First-principles data

Cu2La3S2 [R-3m]; r²SCAN; ρ_calc 6.05 g/cm^3; decomposition energy ΔE_d (compound minus competing phases) 37 meV/atom; E_coh 5.08 eV per atom; electronic DOS g(E_F) 0.81 per eV per atom
Br3CrCs [C2/c]; r2SCAN+U+rVV10; ρ_calc 4.47 g/cm^3; decomposition energy ΔE_d (compound minus competing phases) -35 meV/atom
Mg(HSO4)2·2H2O [P-1]; r2SCAN+D3; ρ_calc 2.28 g/cm^3; decomposition energy ΔE_d (compound minus competing phases) 19 meV/atom
GeH2As2O8·H2O [P1]; r2SCAN+rVV10; ρ_calc 3.50 g/cm^3; E_coh 4.15 eV per atom
α-GeS; GGA-PBE; ρ_calc 3.95 g/cm^3; decomposition energy ΔE_d (compound minus competing phases) -13 meV/atom; E_coh 3.66 eV per atom; vs expt.: density = 4.24 g/cm³ (orthorhombic, single crystal, calculated from X-ray cell), cohesive energy = 715 kJ/mol (heats of formation)
Li2MgS2 [P42/nmc]; r²SCAN; ρ_calc 1.85 g/cm^3; E_coh 3.67 eV per atom
PbB2O3F2 [P3]; r2SCAN+rVV10; ρ_calc 6.58 g/cm^3; decomposition energy ΔE_d (compound minus competing phases) 66 meV/atom; E_coh 5.83 eV per atom
Co4MgTh [P63mc]; r²SCAN; ρ_calc 8.93 g/cm^3; decomposition energy ΔE_d (compound minus competing phases) 73 meV/atom; E_coh 4.43 eV per atom; electronic DOS g(E_F) 0.70 per eV per atom
Cu2Te2Zr7 [Imm2]; r²SCAN; ρ_calc 7.12 g/cm^3; decomposition energy ΔE_d (compound minus competing phases) 34 meV/atom; E_coh 5.18 eV per atom; electronic DOS g(E_F) 0.83 per eV per atom
AsBaBeH [P3m1]; r²SCAN; ρ_calc 4.98 g/cm^3; E_coh 3.59 eV per atom
Br6IMo2 [Cm]; r²SCAN; ρ_calc 4.13 g/cm^3; decomposition energy ΔE_d (compound minus competing phases) 17 meV/atom; E_coh 2.97 eV per atom
CoIn4MgSr [P4/mmm]; r²SCAN; ρ_calc 6.21 g/cm^3; E_coh 2.71 eV per atom; electronic DOS g(E_F) 0.41 per eV per atom
Br2Eu3GeS4 [R3]; r2SCAN+rVV10; ρ_calc 4.79 g/cm^3; decomposition energy ΔE_d (compound minus competing phases) 138 meV/atom; E_coh 4.35 eV per atom
AcCuSn [I41md]; r²SCAN; ρ_calc 8.28 g/cm^3; E_coh 4.15 eV per atom; electronic DOS g(E_F) 0.718 per eV per atom
As2BaPdRh [I-4m2]; r²SCAN; ρ_calc 7.42 g/cm^3; decomposition energy ΔE_d (compound minus competing phases) 61 meV/atom; E_coh 4.30 eV per atom; electronic DOS g(E_F) 0.75 per eV per atom
BeRu2V [Fm-3m]; r²SCAN; ρ_calc 8.98 g/cm^3; decomposition energy ΔE_d (compound minus competing phases) 7 meV/atom; E_coh 5.67 eV per atom; electronic DOS g(E_F) 0.77 per eV per atom
AuLaSi2Zn4 [P4/mmm]; r²SCAN; ρ_calc 7.43 g/cm^3; decomposition energy ΔE_d (compound minus competing phases) -19 meV/atom; E_coh 3.25 eV per atom; electronic DOS g(E_F) 0.20 per eV per atom
Cs2F6ScTl [R3]; r²SCAN; ρ_calc 4.88 g/cm^3; decomposition energy ΔE_d (compound minus competing phases) 30 meV/atom; E_coh 4.59 eV per atom
La9P7Rh2Si2 [I4/mmm]; r²SCAN; ρ_calc 5.49 g/cm^3; decomposition energy ΔE_d (compound minus competing phases) 8 meV/atom; E_coh 5.55 eV per atom; electronic DOS g(E_F) 0.20 per eV per atom
H5Li3Zn [I4/mcm]; GGA-PBE; ρ_calc 1.85 g/cm^3; decomposition energy ΔE_d (compound minus competing phases) 98 meV/atom; E_coh 2.10 eV per atom
monoclinic La2MnNiO6; r2SCAN+U; ρ_calc 6.93 g/cm^3; decomposition energy ΔE_d (compound minus competing phases) -49 meV/atom
FeO6Sr2Ti [Fm-3m]; r2SCAN+U; ρ_calc 5.31 g/cm^3; decomposition energy ΔE_d (compound minus competing phases) 36 meV/atom; electronic DOS g(E_F) 0.13 per eV per atom
LaOsSi [P4/nmm]; GGA-PBE; ρ_calc 9.08 g/cm^3; decomposition energy ΔE_d (compound minus competing phases) -48 meV/atom; E_coh 6.37 eV per atom; electronic DOS g(E_F) 0.76 per eV per atom
HfNbTe [P4/nmm]; r2SCAN+rVV10; ρ_calc 9.55 g/cm^3; E_coh 5.87 eV per atom; electronic DOS g(E_F) 0.723 per eV per atom